DFT results

wurtzite InN, Fe interstitial, orientation-averaged, defect charge +2, spin moment 4 μB, concentration 1·10²⁰ cm⁻³, neglecting scattering by free electrons and holes
functional: r2SCAN + T-matrix and Boltzmann transport
remark: this method missed its lab check on dopants that give free carriers; the defect's scattering is probably a little low; leaves out scattering by the defect's spin or reorientation
loss of lattice thermal conductivity (LTC) at 300 K: 56 %
Δ(1/κ) at 300 K: 11 m K/kW

ZB InAs, In-site Cd, defects of charge -1 at 1 × 10²⁰ cm⁻³, no scattering by free electrons or holes
functional: r2SCAN + T-matrix and Boltzmann transport
remark: this method missed its lab check on dopants that give free carriers; the defect's scattering is probably a little low; the host's gap nearly or wholly closes in this functional
loss of lattice thermal conductivity (LTC) at 300 K: 18 %
Δ(1/κ) at 300 K: 9.1 m K/kW

bixbyite In2O3, In-site Mn, In site of C2 symmetry, q = +1, 3 unpaired e⁻, no free-carrier scattering, nd = 1×10²⁰ cm⁻³
functional: r2SCAN + T-matrix and Boltzmann transport
remark: this method missed its lab check on dopants that give free carriers; the defect's scattering is probably a little low; leaves out scattering by the defect's spin or reorientation
loss of lattice thermal conductivity (LTC) at 300 K: 7.6 %
Δ(1/κ) at 300 K: 6.1 m K/kW

3C-SiC, Mn interstitial, defects of charge +1 at 1 × 10²⁰ cm⁻³, no scattering by free electrons or holes
functional: PBEsol (partly with r2SCAN force constants) + T-matrix and Boltzmann transport
remark: the same calculation in r2SCAN missed its lab check on dopants that give free carriers; the defect's scattering is probably a little low; may not be converged in the phonon mesh
loss of lattice thermal conductivity (LTC) at 300 K: 50 %
Δ(1/κ) at 300 K: 2.1 m K/kW

zinc-blende GaSb, H interstitial, defects of charge +1 at 1 × 10²⁰ cm⁻³, no scattering by free electrons or holes
functional: PBEsol (partly with r2SCAN force constants) + T-matrix and Boltzmann transport
remark: the same calculation in r2SCAN missed its lab check on dopants that give free carriers; the defect's scattering is probably a little low; the host's gap nearly or wholly closes in this functional; rough, as an atom is too loosely held to be harmonic
loss of lattice thermal conductivity (LTC) at 300 K: 41 %
Δ(1/κ) at 300 K: 23 m K/kW

c-BN, N-site H, neutral, H relaxed off-center, defect concentration 1 × 10²⁰ cm⁻³
functional: HSE06 (partly with r2SCAN force constants) + T-matrix and Boltzmann transport
remark: the same calculation in r2SCAN missed its lab check; from a small supercell, whose images affect the defect strongly; rough, as a distortion around the defect is nearly unstable
loss of lattice thermal conductivity (LTC) at 300 K: 66 %
Δ(1/κ) at 300 K: 2.1 m K/kW

cubic diamond (C), Fe interstitial, defects of charge +2 at 1 × 10²⁰ cm⁻³, no scattering by free electrons or holes
functional: r2SCAN + T-matrix and Boltzmann transport
remark: this method missed its lab check on dopants that give free carriers
loss of lattice thermal conductivity (LTC) at 300 K: 85 %
Δ(1/κ) at 300 K: 2.5 m K/kW

beta-Ga2O3 [C2/m], C on O's site, threefold (two tetrahedral Ga neighbors) O site, charge -1, 1 unpaired electron, no free-carrier scattering, 1e20 defects/cm³, averaged over directions
functional: r2SCAN + T-matrix and Boltzmann transport
remark: this method missed its lab check on dopants that give free carriers; the defect's scattering is probably a little low; leaves out scattering by the defect's spin or reorientation; probably a little high, from the phonon mesh
loss of lattice thermal conductivity (LTC) at 300 K: 5.7 %
Δ(1/κ) at 300 K: 3.2 m K/kW